## Ba2 O6 Pb1 Sn1 (C2/m, No. 12), uniaxial ε_[100] = +2%, ε_⊥ = 0
GGA-PBEsol results
lowest optical-branch frequency at the BZ center (negative for an imaginary mode): 37.17 cm^-1

## Sr2ZnAl3 (Cm)
GGA-PBEsol results
lowest optical-branch frequency at the BZ center (negative for an imaginary mode): 89.96 cm^-1
electron-phonon interaction constant lambda: 0.336
electronic mean free path ℓ at 300 K: 7.030 nm

## Ca1 Cu1 La1 Ni1 (Amm2, No. 38), -3% axial strain in the [001] direction
PET-OMAD-S (machine-learned potential) results
remark: doubtful: it relaxed to a cell whose proportions differ from the given one's by over 8%
lowest optical-branch frequency at the BZ center (negative for an imaginary mode): 112.6 cm^-1

## Al1 Mn1 Sn1 (P4_2/mmc, No. 131)
HSE results
remark: doubtful
lowest optical-branch frequency at the BZ center (negative for an imaginary mode): -32.28 cm^-1

## Ag1 Cd1 H6 Rh1 (F-43m, No. 216)
PET-OMAD-S (machine-learned potential) results
lowest optical-branch frequency at the BZ center (negative for an imaginary mode): -491.3 cm^-1

## K4H3F (I4/mmm)
PET-MAD-S 1.6 (machine-learned potential) results
lowest optical-branch frequency at the BZ center (negative for an imaginary mode): 90.46 cm^-1

## Li2LaGaO4 (I-42m), on the lattice of Li2LaAlO4
HSEsol results
lowest optical-branch frequency at the BZ center (negative for an imaginary mode): 184.2 cm^-1

## ordered ZnS0.6Te0.4 (C2, No. 5), -3% axial strain in the [010] direction
r²SCAN results
lowest optical-branch frequency at the BZ center (negative for an imaginary mode): 76.14 cm^-1

## As1 In4 N3 (Pm, No. 6)
PET-OMat-S (machine-learned potential) results
lowest optical-branch frequency at the BZ center (negative for an imaginary mode): 50.32 cm^-1

## iron disilicide (FeSi2) (P4/mmm, No. 123), -1% axial strain in the [001] direction
r²SCAN results
lowest optical-branch frequency at the BZ center (negative for an imaginary mode): 241.3 cm^-1

## C4 V3 (Immm, No. 71), lattice parameters set to V3B4 values
GGA-PBEsol results
lowest optical-branch frequency at the BZ center (negative for an imaginary mode): 115.4 cm^-1

## Cu2 Ni1 Ta1 (P4/mmm, No. 123)
HISS results
lowest optical-branch frequency at the BZ center (negative for an imaginary mode): 128.8 cm^-1

## Bi1 Ca2 Mg1 N1 (P4/mmm, No. 123)
GGA-PBEsol results
lowest optical-branch frequency at the BZ center (negative for an imaginary mode): 86.03 cm^-1

## B6 Hf2 Mg1 (P6/mmm, No. 191)
GGA-PBEsol results
lowest optical-branch frequency at the BZ center (negative for an imaginary mode): 174.2 cm^-1
ab-plane electron-phonon resistivity at 300 K: 7.719 micro-ohm cm
c-axis resistivity due to electron-phonon scattering at 300 K: 10.03 micro-ohm cm
electron-phonon interaction constant lambda: 0.240
electronic mean free path ℓ at 300 K: 20.66 nm

## dihafnium sulfide (Hf2S) (P6_3/mmc, No. 194), +1.2% equibiaxial strain in (10-10)
HSE results
lowest optical-branch frequency at the BZ center (negative for an imaginary mode): 77.71 cm^-1

## Al1 As1 Ga3 N3 (R3m, No. 160)
r²SCAN results
lowest optical-branch frequency at the BZ center (negative for an imaginary mode): 139.2 cm^-1
directionally averaged lattice thermal conductivity κ_L at 300 K: 33.84 W/(m K)
300 K lattice thermal conductivity (LTC) transverse to the c axis: 33.48 W/(m K)
lattice thermal conductivity κ_L along c at 300 K: 34.57 W/(m K)
lattice thermal conductivity (κ_xx + κ_yy + κ_zz)/3 at 300 K with one isotope per element: 34.65 W/(m K)